Computed values

PBE0-D3(BJ)//ωB97X-D3(BJ) predicts that ReCl$_5$ + SiH$_2$Cl$_2$ → ReHCl$_4$ + SiHCl$_3$ (gas-phase ligand exchange) (remark: not checked against measurements; strong spin-orbit coupling is left out) has a H(TS) − H(separated reactants) at 298 K on the triplet (S = 1) surface of 47.9 kJ/mol.
r²SCAN ΔSCF on r²SCAN+rVV10 geometries predicts that an O atom (in C3H11AlNO3; bonded to H and O; accepting an H bond from O) of the adsorbed product of the step O-AlH2(NMe3)* + O3 → O-AlH(NMe3)(OOOH)* (earlier: AlH3(NMe3) binds at O-H and loses H as H2) on α-cristobalite SiO2(101) with 4.9 single silanols per nm² (coverage 0.61 per nm²) (remark: its lab check passed, but had no case like this; the product may have lower forms; less sure, as electrons probably drifted into a level that the hole pulls down) has a binding energy E$_b$ of the oxygen 1s level with respect to the vacuum level of the surface without adsorbates (calibrated to one measured line) of 540.48 eV, a ΔE$_B$(O 1s) relative to the substrate line of 2.51 eV and a final-state contribution to the O 1s core-level shift relative to the substrate peak of -0.02 eV.
r²SCAN+rVV10 predicts that the etch step (*Ge)2(*GeH)SiF + HF(g) + H2O(g) → (*Ge)(*GeH)SiF2 + *GeH + H2O(g) (HF breaking the Si-Ge back bond, with H2O as the proton's relay) on Si$_{0.5}$Ge$_{0.5}$(100)-(2×1):H (one H per dimer atom) (central Si with r(Si–F) = 1.61 Å and r(Si–Ge) = 2.38, 2.39, 2.45 Å before reaction, scissile bond 2.39 Å, A$_{cell}$ = 1.22 nm²) (remark: this method missed its lab check on barriers; a higher saddle may lie on the way; one random arrangement of the alloy; the saddle covers only a later part of the step) has an activation barrier relative to the adsorbed reactants of 0.99 eV and a transition-state energy relative to the separated reactants of 0.04 eV.
HSE06 on r²SCAN geometries predicts that an O atom (bonded to 4 Zn; 2.14 Å from the defect) at interstitial H (charge -1; as H on metal; nearest metals Zn at 1.5 Å, Zn at 1.8 Å, Zn at 2.1 Å, Zn at 2.7 Å and Zn at 3.1 Å) in non-crystalline In-Zn oxide of metal composition In:Zn = 1:3 (remark: such values missed their lab check; a learned potential made the glass; usually not the lowest form at this charge) has a ¹⁷O quadrupole coupling C_Q (eQV_zz/h) of -1.89 MHz.
r²SCAN ΔSCF gives a Hf atom (bonded to 6 O at 2.06 to 2.19 Å; 2.5 Å from the defect's centre; 3.0 Å into the monoclinic HfO2(010) from the electrode's outer plane) at C on O's site (1.0 Å outside the electrode's outer plane) in a stack of m-HfO$_2$(010) with TiN(001) top and bottom electrodes and 7.5 additional O atoms per nm² (remark: atoms' shifts narrowly missed their lab check; one small model of the interface; includes a wider rearrangement of the stack; atoms move off their sites; the oxide's binding energies are probably too high) a Hf 4f BE shift vs. HfF$_4$(g) (solid from E$_F$, gas from E$_{vac}$) of -8.87 eV.
DFT-r2SCAN predicts that a complex of an O substitutional on P and a Cd substitutional on Ga (OP–CdGa) in zincblende GaP in F$\bar{4}$3m (charge 0, atom: Cd with 3 P at 2.50 Å and 1 O at 2.59 Å, part of the defect) has a ground-state Bader charge of Cd of 0.66 e.
rev-vdW-DF2 predicts that loss of one H atom from adsorbed AlH(CH$_3$)$_2$ to the surface, forming Al(CH$_3$)$_2$* and H*, on Al-terminated Ni$_2$Al$_3$(10$\bar{1}$1) (remark: this method puts whole depositions too far uphill) has an energy change of the surface reaction, each species adsorbed on its own of 0.05 eV.
DD-PBE0 gives substitutional N on the O site in amorphous In-Zn-O (In:Zn = 5:1) (site: O, original bonds: O–In 2.05 Å, O–In 2.09 Å, O–In 2.09 Å) (remark: a learned potential made the glass; not checked against measurements, and a related check on crystals missed; one site in one model; may include the glass's own relaxation; includes a lasting rearrangement of the glass) an E$_c$ − ε(-1/+1) of 0.61 eV and an ε(-1/+1) − E$_v$ of 1.78 eV.
PBE0-D3(BJ)/SMD//B3LYP-D4 gives HCl attack on a Hf(OH)F$_2$-OHf(OH)$_3$ cluster representing HfO$_2$ with Hf–O bond rupture in aqueous medium (1 M pre-complexed etchant, +3 explicit H2O, new metal-ligand bond forms first) (remark: this method missed its lab check; the metal has fewer neighbors than in many solids, so may react far more easily than its film; the metal may hold too few waters; ωB97M-V's barriers on metals are below measured ones; forms with a further bridge, which can be much lower, were left out) a ΔG‡(25 °C, largest rise from reactants or any earlier minimum) of 61.1 kJ/mol and a log10 of the Eyring rate constant per bond (s⁻¹) at 25 °C and 1 M preassociated etchant of 2.1.
r²SCAN+rVV10 gives an O atom (bonded to C) of intact adsorbed CO on bare Ge(100) in the p(2×2) buckled-dimer reconstruction (areal coverage of 0.78 per square nanometer) a bond length d(O-C) of 1.14 Å and a vertical offset Δz from the highest non-H atom of the pre-adsorption surface of 2.0 Å.
HSE06-D3(BJ)//r²SCAN+rVV10 predicts that the reaction O-Ta(NtBu)(NEt2)2* + H2O → O-Ta(NtBu)(NEt2)(OH)* + HNEt2 (co-reactant's ligand exchange; following O-H* + Ta(NtBu)(NEt2)3 → O-Ta(NtBu)(NEt2)2* + HNEt2; the grafted Ta is bonded to one O and one OH of the surface) on hydroxylated hexagonal La$_2$O$_3$(0001) with a surface OH concentration of 10.0 × 10¹⁴ cm⁻² (lateral cell area of 1.20 nm²) (remark: not checked against measurements) has an energy of adsorption before reaction, with negative values for bound states of -0.83 eV, a reaction energy ΔE, separated reactants → separated products of -0.26 eV, a reaction energy for the lowest-energy site found, between separated reactants and separated products of -0.47 eV, a reaction energy from separated reactants to adsorbed products, before desorption of -0.77 eV and a desorption energy of the gas-phase product of 0.51 eV.
RPBE on rescaled rev-vdW-DF2 geometries gives Sc substituting for one Si atom at a depth of 0.5 Å in Si-terminated tetragonal WSi$_2$(112) (optimized geometry has Sc off its nominal site) (remark: the same calculation in rev-vdW-DF2 missed its lab check on pure metals) a substitutional formation energy E$_{form}$ (Sc supplied by solid scandium, Si removed to solid silicon) of -0.76 eV and a segregation energy relative to the equivalent site 4.4 Å below the surface (negative if this site is favored) of -1.88 eV.
DFT-r2SCAN gives vacancy-mediated Pt diffusion in CoSi$_2$ in Fm$\bar{3}$m (Pt substituting for Si together with an Si vacancy as the initial state, whose lowest-energy solute-vacancy complex places Pt on an Co site) (remark: not checked against measurements; a structure wasn't relaxed in its final electronic state; an upper bound; activation energies built on it missed their lab check) an E$_m$ (3D) of 2.14 eV and a highest saddle-point energy for solute jumps, relative to the most stable solute–vacancy pair of 2.01 eV.
HISS gives an O vacancy near the interface of amorphous HfO2 on amorphous Al2O3 (1.9 Å into the amorphous Al2O3 from interface 1) (remark: one site in one model; shallow levels aren't counted; a lower structure may be missing) a preferred charge state for a Fermi level at the valence band top of amorphous HfO$_2$ of 2 e and a defect charge state with the Fermi level at the conduction band edge of amorphous HfO$_2$ of 0.00 e.
RPBE//r²SCAN+rVV10 gives the reaction NH2(surface) + 1/2 Br2(g) → Br(surface) + 1/2 N2(g) + H2(g) on GaN(10$\bar{1}$0) whose top Ga and N atoms carry one NH$_2$ and one H respectively, after Br has displaced 4.1 NH$_2$ per nm² (A = 0.99 nm² per surface cell) (remark: not checked against measurements) an average reaction energy from zero to this coverage of -0.64 eV.
DFT-HSE06 gives Al on Sn's site next to N on O's site in rutile SnO2 in P42/mnm (charge -1, spin 1/2, about C2v symmetry, nucleus: Sn with 5 O at 2.07 to 2.09 Å and 1 N at 2.11 Å, 2.11 Å from the atom with the most spin, mean of 2 alike) (remark: the isotropic part lacks core polarization) an isotropic component of the tin-119 hyperfine tensor of 473 MHz and an axial component b of the tin-119 hyperfine tensor (A∥ = A$_{iso}$ + 2b) of 11.5 MHz.
DFT-r2SCAN predicts that ZrN in Fm$\bar{3}$m (biaxial tension, ε$_{xx}$ = ε$_{yy}$, σ$_{zz}$ = 0, z ⊥ (110)) (remark: past the first instability in r2SCAN) has a volume strain ε$_V$ at 22% in-plane biaxial strain of 35.5 %, a volume strain ε$_V$ at 24% in-plane biaxial strain of 39.3 %, a volume strain ε$_V$ at 26% in-plane biaxial strain of 43.2 %, a volume strain ε$_V$ at 28% in-plane biaxial strain of 46.8 % and a volume strain ε$_V$ at 30% in-plane biaxial strain of 50.0 %.
HSE06 on r²SCAN geometries gives a Ga atom (bonded to 5 O; 3.37 Å from the defect) at an O vacancy with one H 3.9 Å away (charge -1; as H on metal; the missing O was bonded to 2 Ga and 1 Zn; the metals nearest to the vacant site are Ga at 1.3 Å, Ga at 2.1 Å, In at 2.1 Å, Ga at 3.3 Å and Ga at 3.4 Å) in amorphous oxide with a metal composition of In:Ga:Zn = 1:2:1 (remark: such values missed their lab check; a learned potential made the glass; metals trap two of the electrons, and in HSE06 such forms are almost never as stable as charge +1; the sign means little, as η is near 1) a ⁷¹Ga QCC (C_Q) of -18.7 MHz.
DFT-HSE06 gives a complex of a B substitutional on C and an Al substitutional on Si (BC–AlSi) in 3C-SiC in F$\bar{4}$3m (3C polytype, charge -1, spin 1/2, about C3v symmetry, nucleus: C with 3 Si at 1.85 to 1.86 Å and 1 Al at 1.96 Å, 3.29 Å from the atom with the most spin, mean of 3 alike) a carbon-13 contact hyperfine coupling of 12.1 MHz, an anisotropic ¹³C HFC A$_{aniso}$ (A∥ = A$_{iso}$ + 2A_aniso) of 4.00 MHz, a spin density integrated over the atom's Voronoi cell of 0.036 electrons, a s-projected spin magnetization within the atom's PAW sphere of 0.002 electrons and a net p-electron spin within the atom's projector augmented-wave sphere of 0.020 electrons.
DFT-HSE06 gives a complex of F at an interstitial site and a Mo substitutional on In (F$_{i}$–Mo$_{In}$) in bixbyite In$_2$O$_3$ in Ia$\bar{3}$ (charge +1, spin 1/2, on the In site with 6 O at a mean 2.19 Å, about C1 symmetry, nucleus: Mo with 6 O at 1.85 to 2.18 Å and 1 F at 2.07 Å, part of the defect and with the most spin) (remark: not checked against measurements) a quadrupole coupling constant e²qQ/h of ⁹⁵Mo of -4.88 MHz and an EFG asymmetry parameter η of 0.48.
r²SCAN+rVV10//rev-vdW-DF2 gives Si-terminated HfSi(210) (lattice constants b < c < a) with adsorbed SiBr$_3$Cl (remark: the same calculation in rev-vdW-DF2 missed its lab check on binding energies) a harmonic free energy of adsorption at 10 Pa and 200 °C of 0.43 eV, a harmonic free energy of adsorption at 10 Pa and 300 °C of 0.69 eV and a harmonic free energy of adsorption at 10 Pa and 400 °C of 0.94 eV.
DFT-HSE06 gives a C vacancy with added 4 H near the interface of SiO2 on the polar faces of 4H-SiC (3.8 Å into the 4H-SiC from its (0001) silicon-face interface with SiO$_2$ (interface 1)) (remark: one site in one model; this method missed its lab check) a thermodynamic transition level ε(+2/0) relative to the 4H-SiC valence band maximum of 0.59 eV.
HISS gives the C-for-O substitution in the near-interface region of an a-Al$_2$O$_3$/bixbyite In$_2$O$_3$(001) stack (site in bixbyite In$_2$O$_3$, depth 6.2 Å, origin at interface 1) (remark: one site in one model; a nearby site is lower; a lower state of another sort isn't counted; includes a wider rearrangement of the stack; an unsure charge correction; the same calculation in HSE06 missed its lab check) a charge-transition level (+4/+2) above the valence band edge of bixbyite In$_2$O$_3$ of 2.96 eV.
DD-PBE0 gives an O vacancy in amorphous In-Sn-Zn oxide (In:Sn:Zn = 1:1:1) (Fermi level at the conduction band minimum, against ½O2) (remark: a learned potential made the glass; not checked against measurements; some of its traps are shallow in r2SCAN, and may ionise in a larger cell) a σ(E$_f$) over sites, q = 0 of 0.40 eV.
HSE06 on r²SCAN+rVV10 geometries gives a freestanding Hf$_{0.5}$Zr$_{0.5}$O$_2$ membrane with (110) faces and 6 cation layers, derived from the tetragonal P42/nmc polymorph (indexed with a = 3.6 Å, b = 3.6 Å, c = 5.2 Å, alternating Hf/Zr layers, coverage of 2 H$_2$O per 26 Å² surface cell on each side) (remark: not checked against measurements; the bare film is only metastable; it may have no barrier to the lower form; sensitive to the arrangement of H; only metastable) an ionisation potential shift relative to the clean slab (measured from the bulk valence band maximum, averaged over the two faces) of -2.15 eV.
PBEsol on r²SCAN+rVV10 geometries gives a free-standing (111) slab of monoclinic (P21/c) Hf$_{0.5}$Zr$_{0.5}$O$_2$ with 6 cation layers (Hf and Zr in alternate planes, bare, 2 La on Hf sites and 1 O vacancy per 49 Å² cell, dopants in the outermost cation layer) (remark: not checked against measurements) a La doping energy ΔE with uptake of La$_2$O$_3$ (hexagonal) and release of HfO$_2$ (monoclinic) of -0.751 eV per La and a vacuum-level offset of the doped film minus that of the undoped film (dopant-side face relative to the opposite face) of -0.58 eV.
rev-vdW-DF2 predicts that the reaction H2* → 2 H* on Al/Rh-terminated RhAl(110) precovered with 8.9 CH3 per nm² (1.01 nm² cell) (remark: this method missed its lab check on clean surfaces' barriers; getting through the layer probably has a higher barrier) has an activation barrier relative to the adsorbed reactant of 0.27 eV, a reverse reaction barrier with respect to separately adsorbed products of 0.45 eV and a saddle-point energy with respect to the gaseous reactant of 0.21 eV.
ωB97X-D3(BJ) predicts that the gas-phase oxidative addition RhH(CO)3 + Cl2 → RhHCl2(CO)3 (remark: the path may end in a higher isomer of the product) has an internuclear distance R(Cl–Cl) of the broken bond in the product structure of 4.67 Å, a Mayer bond order of the broken Cl–Cl bond in the product of 0.07, a Rh-Cl distance in the product (new bond) of 2.34 Å, a Mayer bond order of the new Rh-Cl bond in the product of 0.93 and a Hirshfeld charge of the rhodium atom in the product of 0.30 e.
r²SCAN on r²SCAN+rVV10 geometries predicts that a surface Mo atom (bonded to 10 Mo, and to Cl and W of the adsorbate; level with the adsorbate-free surface's top heavy atom; one of 2 alike) beside intact adsorbed WCl5 on bare Mo(110) (coverage 0.89 per nm²) (remark: at best metastable, as a reacted form is lower) has a Bader charge on Mo in the ground state of 0.14 e and a Bader charge on Mo in the core-hole state, including the charge of the hole of -0.32 e.
DFT-r2SCAN gives a complex of H at an interstitial site and H at an interstitial site (H$_{i}$–H$_{i}$) in zincblende AlAs in F$\bar{4}$3m (charge 0, atom: As with 4 Al at 2.46 to 2.49 Å, 2.5 Å from the defect) a ground-state Bader charge of As of -1.96 e and a change in As Bader charge relative to the perfect crystal of 0.03 e.
PBEsol ΔSCF on r²SCAN+rVV10 geometries gives an F atom (bonded to Ti of the surface; accepting an H bond from O) of reacted ClF3 (split into Cl (on Ti), 2 × F (on Ti) and HF (with H from the slab, with no bond to the surface)) on TiN(111) with a complete O monolayer at the would-be N positions and 1/3 ML of H bound to O (areal coverage of 1.08 per square nanometer) (remark: not checked against measurements; an idealized termination; other products may be lower) a ΔE$_B$(F 1s) + Φ(adsorbate-free surface), relative to the average over 3 F bonded to Cl in gaseous ClF$_3$ of -5.10 eV.
ωB97X-D3(BJ) predicts that gaseous Co(MeCp)(C4H6) (name: (butadiene)(methylcyclopentadienyl)cobalt) has a smallest cobalt–carbon internuclear separation (central atom to ligand) of 1.963 Å, a longest center-to-ligand Co–C distance of 2.103 Å and a C4H6-Co-MeCp angle of 174 degrees.